First-principles data

SnNaF3 [R3c]
functional: DD-r2SCANH with spin-orbit coupling
DD-r2SCANH minimum direct gap minus fundamental gap: 0.01 eV

Cs2MgPb [P4/nmm]
functional: r2SCAN meta-GGA
volume: 54.0 Å^3/atom

GaEu2O4 [I4/mmm]
functional: r2SCAN+rVV10
formation enthalpy: -2.96 eV per atom

LiV2Se4 [C2/m]
functional: r2SCAN meta-GGA
theoretical band gap: 0.00 eV

layered MnLi2O3 [C2/m]
functional: r2SCAN+U
shear elastic modulus: 91 GPa
E-modulus: 221 GPa

FeSc [Pm-3m]
functional: DFT (PBE)
net magnetization: 0.41 μB per atom

TiZrSe4 [P2/m]
functional: HSE06+D3
formation enthalpy: -1.39 eV per atom

CuLaSiS4 [I-4]
functional: HSE06 hybrid DFT
theoretical Eg (direct): 1.67 eV

Mo3SeCl7 [P3m1]
functional: rev-vdW-DF2
net magnetization: 0.09 μB per atom

YN [Cmcm]
functional: DFT (PBE)
net magnetization: 0.00 μB per atom

Cu2CsI2Br [Cmcm]
functional: r2SCAN+rVV10
mass density: 4.92 g/cm^3
formation energy with respect to competing phases: 38 meV atom⁻¹
cohesive energy Ec: 3.02 eV per atom

CrSrAs2 [P21/m]
functional: DFT (PBE)
site magnetic moment (max.): 2.47 μ_B
saturation magnetic polarisation Js: 0.00 T
abs((N_↑ − N_↓)/(N_↑ + N_↓)) at EF: 0.0 %
energy of the lowest non-ferromagnetic order relative to the ferromagnetic state: -144 meV per magnetic atom

ScTaFeSi2 [C2/m]
functional: r2SCAN meta-GGA
theoretical band gap: 0.00 eV

CuNi2(CN)3 [Cmc21]
functional: DFT (PBEsol)
site magnetic moment (max.): 0.74 μ_B
saturation magnetic polarisation Js: 0.24 T
abs((N_↑ − N_↓)/(N_↑ + N_↓)) at EF: 97 %
energy of the lowest non-ferromagnetic order relative to the ferromagnetic state: 10 meV per magnetic atom

Fe2LiN2 [P-4m2]
functional: r2SCAN meta-GGA
site magnetic moment (max.): 3.30 μ_B
saturation magnetic polarisation Js: 0.00 T

W2Tl3Br9 [P-3m1]
functional: r2SCAN+rVV10
net magnetization: 0.00 μB per atom